Simulation summary

PdGeS$_3$ [Cmc2$_1$], 2D form, 3 layers thick by HLE16 (remark: doubtful: the cell may not be fully relaxed) -> ionization potential (IP) 7.24 eV
Cs2NaVO4 [P21/m], (010) surface, 6.1 Å film by HSE06 -> ionization potential (IP) 5.52 eV
BaMnP2Se8 [P-3], (10-10) surface, 10.5 Å film by r2SCAN+rVV10 -> ionization potential (IP) 5.91 eV
Ba2Zn2O2SeTe [P3m1], (11-20) surface, 8.4 Å film by PBEsol -> ionization potential (IP) 4.32 eV
InAsF$_6$ [R$\bar{3}$], (11$\bar{2}$0) slab, thickness t = 7.6 Å by HISS+SOC -> ionization potential (IP) 8.56 eV
matlockite-type BaFI, (1 0 0) slab, thickness t = 13.8 Å by PBEsol -> ionization potential (IP) 5.18 eV
CsHg$_2$InSe$_4$ [I222], (1 0 0) slab, thickness t = 13.7 Å by HSE06 -> ionization potential (IP) 5.95 eV
Mn$_2$CuAs$_2$O$_8$ [P$\bar{1}$], (0 0 1) slab, thickness t = 18.5 Å by r²SCAN -> ionization potential (IP) 5.75 eV
Sr$_2$CdAs$_2$ [Cmc2$_1$], (1 0 0) slab, thickness t = 8.8 Å by r2SCAN+D3(BJ)-ATM -> ionization potential (IP) 3.80 eV
ZrSn$_2$S$_5$Se [Cm], 2D form, 1-layer by TASK -> ionization potential (IP) 6.58 eV
LuNbO$_4$ [C2/m], (0 0 1) slab, thickness t = 13.5 Å by HISS+SOC -> ionization potential (IP) 9.10 eV
Hf$_4$PtS$_{10}$ [C2/m], 2D form, 1-layer by vdW-DF-C09 -> ionization potential (IP) 6.35 eV